Ba2GaOSb in P2_1/m, no. 11, calculated at 300 K
functional: r2SCAN+rVV10
median mean free path of heat-carrying phonons: 27 nm
median phonon group velocity (heat-carrying modes): 1.8 km/s
thermal-conductivity-weighted median phonon lifetime: 13 ps

KLaNaNbO5 in P4/nmm, no. 129, calculated at 300 K
functional: r2SCAN
median mean free path of heat-carrying phonons: 30 nm
median phonon group velocity (heat-carrying modes): 2.5 km/s
thermal-conductivity-weighted median phonon lifetime: 7.5 ps

Sr2MnAlO5 in Ima2, at 600 K
functional: r2SCAN+U
median mean free path of heat-carrying phonons: 1.7 nm
median phonon group velocity (heat-carrying modes): 3.1 km/s
thermal-conductivity-weighted median phonon lifetime: 0.81 ps

GaO12Ru2Sr6 in C2/m, no. 12, calculated at 300 K
functional: r2SCAN
median mean free path of heat-carrying phonons: 29 nm
median phonon group velocity (heat-carrying modes): 3.1 km/s
thermal-conductivity-weighted median phonon lifetime: 9.0 ps

PrHo3S6 in P21/m, at 300 K
functional: r2SCAN
median mean free path of heat-carrying phonons: 40 nm
median phonon group velocity (heat-carrying modes): 2.2 km/s
thermal-conductivity-weighted median phonon lifetime: 18 ps

InS in R3m, at 600 K
functional: r2SCAN+rVV10
median mean free path of heat-carrying phonons: 34 nm
median phonon group velocity (heat-carrying modes): 1.9 km/s
thermal-conductivity-weighted median phonon lifetime: 16 ps

americium arsenate in I4_1/a, no. 88, calculated at 600 K
functional: r2SCAN
median mean free path of heat-carrying phonons: 25 nm
median phonon group velocity (heat-carrying modes): 2.5 km/s
thermal-conductivity-weighted median phonon lifetime: 9.3 ps

Sr5Co2N4 in P4/ncc, at 300 K
functional: r2SCAN
median mean free path of heat-carrying phonons: 30 nm
median phonon group velocity (heat-carrying modes): 2.4 km/s
thermal-conductivity-weighted median phonon lifetime: 9.8 ps

Ca3Al2As4 in Pnnm, at 600 K
functional: r2SCAN
median mean free path of heat-carrying phonons: 11 nm
median phonon group velocity (heat-carrying modes): 2.5 km/s
thermal-conductivity-weighted median phonon lifetime: 4.5 ps

BeN2Sn in Pna2_1, no. 33, calculated at 300 K
functional: r2SCAN
median mean free path of heat-carrying phonons: 140 nm
median phonon group velocity (heat-carrying modes): 3.6 km/s
thermal-conductivity-weighted median phonon lifetime: 33 ps

Co2F6Fe in P4_2/mnm, no. 136, calculated at 300 K
functional: r2SCAN+U
median mean free path of heat-carrying phonons: 18 nm
median phonon group velocity (heat-carrying modes): 2.9 km/s
thermal-conductivity-weighted median phonon lifetime: 5.1 ps

AlIrMnTa in F-43m, no. 216, calculated at 600 K
functional: r2SCAN
median mean free path of heat-carrying phonons: 52 nm
median phonon group velocity (heat-carrying modes): 2.9 km/s
thermal-conductivity-weighted median phonon lifetime: 16 ps

tin sesquisulfide in P2_1/m, no. 11, calculated at 600 K
functional: r2SCAN+rVV10
median mean free path of heat-carrying phonons: 9.8 nm
median phonon group velocity (heat-carrying modes): 2.0 km/s
thermal-conductivity-weighted median phonon lifetime: 5.2 ps

Ba2SrBi2 in P-3m1, at 600 K
functional: r2SCAN+rVV10
median mean free path of heat-carrying phonons: 9.2 nm
median phonon group velocity (heat-carrying modes): 1.5 km/s
thermal-conductivity-weighted median phonon lifetime: 5.3 ps

Na2MnTe2 in Ibam, at 300 K
functional: r2SCAN+rVV10
median mean free path of heat-carrying phonons: 23 nm
median phonon group velocity (heat-carrying modes): 1.4 km/s
thermal-conductivity-weighted median phonon lifetime: 14 ps

BaAg2SnS4 in I222, at 300 K
functional: r2SCAN
median mean free path of heat-carrying phonons: 19 nm
median phonon group velocity (heat-carrying modes): 1.7 km/s
thermal-conductivity-weighted median phonon lifetime: 9.3 ps